- YMnAl4 in F-43m, (311) surface: r²SCAN E_surf 1.06 J/m2
- SiSrZr in I4/mmm: r²SCAN maximum on-site magnetic moment 0.29 Bohr magnetons, net magnetization 0.00 T, absolute value of the spin polarization at EF 0.00 %, magnetic energy difference ΔE = E_other − EFM (lowest-energy other order) -9 meV per magnetic atom
- Mg3O2Se in Imm2: r2SCAN+rVV10 heat of formation -2.43 eV per atom
- IrU2Zn3 in P63/mmc: r²SCAN B0 114 GPa
- GePdY in Pmmn: r²SCAN B0 112 GPa
- CrIn2O3 in P-1: r2SCAN+U volumetric mass density 6.20 g/cm3, energy relative to competing phases 55 meV atom⁻¹, DOS(EF) 0.05 per eV per atom
- VPdCuP2 in C2/m: r2SCAN+rVV10 magnetization M 0.00 μB/atom
- B4Tl2Zr3 in P-3m1: r²SCAN maximum on-site magnetic moment 0.11 Bohr magnetons, net magnetization 0.06 T, absolute value of the spin polarization at EF 28 %, magnetic energy difference ΔE = E_other − EFM (lowest-energy other order) 6 meV per magnetic atom